TaPd<sub>5</sub>Si (P4/mmm) by LDA+SOC → near-Fermi-level density of states (DOS, window half-width ≈ 0.2 eV) 0.734 states/eV per atom
CuO (Cmce), initial space group Cmce by DFT (LDA) (remark: doubtful: it includes the strain energy of another functional's geometry) → ΔE<sub>f</sub> -0.61 eV/atom; vs experiment: CuO (monoclinic, C2/c): formation enthalpy -157.3 kJ/mol
YSc<sub>2</sub>S<sub>3</sub> (P-3m1), uniaxial [11-20] strain of -2% by DFT-r2SCAN → near-Fermi-level density of states (DOS, window half-width ≈ 0.2 eV) 0.472 states/eV per atom, ΔE vs. the undeformed cell 2.646 meV per atom, tension-positive uniaxial stress -2.179 GPa
AuPb<sub>4</sub>P<sub>2</sub> (C2/m) by r2SCAN+SOC → near-Fermi-level density of states (DOS, window half-width ≈ 0.2 eV) 0.319 states/eV per atom
In4NPAs2 (P3m1) by DFT (LDA) → computed band gap 0.00 eV
Cr<sub>3</sub>FeAl<sub>4</sub> (P4/mmm) by DFT (LDA) (remark: not the ground state) → net magnetization 1.00 μ_B/atom
Zr<sub>2</sub>Mo<sub>2</sub>CrC<sub>5</sub> (R3m), under uniaxial strain of +2% in the [0001] direction, other dimensions fixed by DFT-PBEsol → near-Fermi-level density of states (DOS, window half-width ≈ 0.2 eV) 0.356 states/eV per atom, spin polarization near E<sub>F</sub> 16.30 %, highest spin magnetic moment among all atomic sites 1.701 μB, ΔE vs. the undeformed cell 5.780 meV per atom, tension-positive uniaxial stress 8.762 GPa
Fe6PtPd (Fm-3m), +1.5% uniaxial strain along [001], other dimensions held by PBEsol+DMFT → max. long-lived d moment (PM state) 2.131 μB, largest instantaneous d-shell moment m<sub>inst</sub> 2.562 μB
Mg<sub>4</sub>MnCd<sub>3</sub>S<sub>4</sub>Te<sub>4</sub> (Cm) by PBEsol+SOC → net magnetization 0.31 μ_B/atom
PbIn<sub>2</sub>SnO<sub>6</sub> (R-3), at a pressure of 3 GPa by GLLB-SC → electron band mass 0.34 mₑ
Sn4GeS4Se6 (P3m1) by r2SCAN+D3(BJ) → ΔE<sub>f</sub> -0.41 eV/atom
Ba2SrHgO4 (P2/m) by SCAN+rVV10 (remark: doubtful) → hole eff. mass (directional harmonic avg.) 0.957 mₑ
La<sub>4</sub>PtZn<sub>2</sub>Pd (Pmm2), lattice parameters set to La<sub>4</sub>PtNi<sub>2</sub>Pd values by r2SCAN+rVV10 → near-Fermi-level density of states (DOS, window half-width ≈ 0.2 eV) 0.926 states/eV per atom
Ga<sub>3</sub>AsTe<sub>3</sub> (R3m), at a pressure of 1.5 GPa by DFT-PBEsol → volume change -5.526 %
BaLa<sub>2</sub>Pt (R-3m) by DFT-PBEsol (remark: without LO-TO splitting) → highest-frequency Γ mode without LO–TO splitting 123 cm-1
Mn<sub>6</sub>FeInO<sub>2</sub> (Fm-3m), (001) in-plane biaxial strain of -3.6%, no out-of-plane cell relaxation by DFT-HSE06 → net magnetization 2.59 μ_B/atom
In<sub>3</sub>Al<sub>2</sub>GaN<sub>5</sub>As (Cm), uniaxial [010] strain of -1% by MACE-MPA-0 (machine-learned potential) → ΔE vs. the undeformed cell 0.574 meV per atom, tension-positive uniaxial stress -1.237 GPa
RbKS (Pnma) by DD-PBE0 → computed lowest direct bandgap 4.196 eV
Na<sub>2</sub>LaYTe<sub>4</sub> (P2/m) by TASK → computed band gap 2.42 eV
ordered Ta<sub>0.5</sub>Nb<sub>0.5</sub>W (Pmmm) by DFT-PBEsol (remark: without LO-TO splitting) → highest-frequency Γ mode without LO–TO splitting 255 cm-1
Cu<sub>2</sub>Al (I4/mmm), lattice parameters set to Ni<sub>2</sub>Al values by DFT-r2SCAN (remark: doubtful) → Poisson's ratio (Hill) 0.372, longitudinal wave velocity of the polycrystalline aggregate 5.974 km/s
MnNi<sub>5</sub>Ga<sub>4</sub> (P4/mmm) by DFT-HSE06 → computed band gap 0.00 eV
AuSbO2 (R-3m), -3% biaxial strain in the (0001) plane by DFT-HSE06 → average volume per atom 16.6 Å3/atom
Y<sub>2</sub>TaN<sub>3</sub>O (Immm), at a pressure of 15 GPa by DFT-r2SCAN → average volume per atom 12.7 Å3/atom
Ta<sub>3</sub>Nb<sub>2</sub>VAs<sub>3</sub>P<sub>3</sub> (C2), uniaxial [001] strain of +4.5% by DFT-r2SCAN → ΔE vs. the undeformed cell 29.94 meV per atom, tension-positive uniaxial stress 12.61 GPa
PtAl<sub>5</sub> (P-3m1) by MACE-MPA-0 (machine-learned potential) (remark: without LO-TO splitting) → highest-frequency Γ mode without LO–TO splitting 303 cm-1
TiWCSi (R3m), biaxial ε<sub>∥</sub> = -1.2%, (0001) plane by DFT-HSE06 → computed band gap 0.00 eV
Ca<sub>3</sub>Ag<sub>3</sub>AsP<sub>2</sub> (P-6) by DFT-r2SCAN → unit-cell edge length a 7.095 Å, lattice constant c 4.219 Å, density 5.243 g/cm^3, mean nearest-neighbour distance 2.774 Å
BeCN2 (I-42d), +1.5% biaxial strain in the (001) plane by DFT-r2SCAN → electron band mass 0.90 mₑ
Nb<sub>7</sub>C<sub>2</sub>N<sub>5</sub> (Immm), ordered Immm structure with 29% unlike-atom pairs by DFT-PBEsol → ΔE<sub>f</sub> -1.06 eV/atom
MnCo<sub>3</sub>Ga<sub>2</sub> (P-3m1), uniaxial [1-100] strain of +1.2% by PBEsol+DMFT → max. long-lived d moment (PM state) 3.372 μB, largest instantaneous d-shell moment m<sub>inst</sub> 3.567 μB
Cu<sub>4</sub>ZnHgSn<sub>2</sub>Se<sub>6</sub>Te<sub>2</sub> (Cm), uniaxial [010] strain of +1.5% by DFT-HSE06 → computed lowest direct bandgap 0.415 eV